Computed values

Mg4Zn4SeTe7 [Pmm2] was studied in DFT (LDA), where its calculated band gap equals 1.25 eV. Within hybrid DFT (HSE06), V4AuAlC2(11-20) surface [P-6m2, No. 187] (5.8 Å slab) is found to have a calculated band gap of 0.00 eV. ordered MgS0.8Te0.2 [I4/m, No. 87] was studied in hybrid DFT (HSE06), where its calculated band gap equals 2.98 eV. A film with its surfaces parallel to the (100) planes of LaPdAuGe2 (film thickness ~9 Å, plane indexed on the ordered lattice, Ag replacing the outermost Au atoms) was studied in DFT (r2SCAN), where its calculated band gap equals 0.00 eV. Within DFT (LDA), RuRh2(001) surface [I4/mmm, No. 139] (22.7 Å slab) is found to have a calculated band gap of 0.00 eV. Ir4Zn5 [I4/mmm, No. 139] was studied in HSEsol, where its calculated band gap equals 0.00 eV. Ta2Si3C5 [Cm, No. 8] was studied in DFT (PBEsol), where its calculated band gap equals 0.00 eV. Within HSE12s, the (110) surface of Cr2Al3 [P4132] (9.1 Å film) is found to have a calculated band gap of 0.00 eV. Within AM05, PdAu2Sn2Sb2 [C2/m] is found to have a calculated band gap of 0.00 eV. PbSe(11-20) surface [P63/mmc, No. 194] (6.3 Å slab) was studied in DFT (r2SCAN), where its calculated band gap equals 0.00 eV. In experiments on bulk PbSe (Fm-3m), the band gap is 0.28 eV (300 K). Within hybrid DFT (HSE06), the (100) surface of YbRu2Si2 [I4/mmm] (8.3 Å film) is found to have a calculated band gap of 0.00 eV. TiNb3Al12 [Im-3m, No. 229] was studied in N12-SX, where its calculated band gap equals 0.00 eV. Sn2PtS4Se2 [Cm, No. 8] was studied in HISS, where its calculated band gap equals 2.23 eV. Within HISS, IrCo(10-11) surface [P-3m1, No. 164] (4.4 Å slab) is found to have a calculated band gap of 0.00 eV. Within hybrid DFT (HSE06), a film with its surfaces parallel to the (10-10) planes of PtAg5 (approximately 13 Å in thickness, {11-20}-oriented in the parent hexagonal frame, mercury in place of the outermost silver) is found to have a calculated band gap of 0.00 eV. Within DFT (PBEsol), Hf4ZrSnN8 [Amm2, No. 38] (remark: doubtful: the gap is so narrow that the bands may be crossed or inverted) is found to have a calculated band gap of 0.07 eV.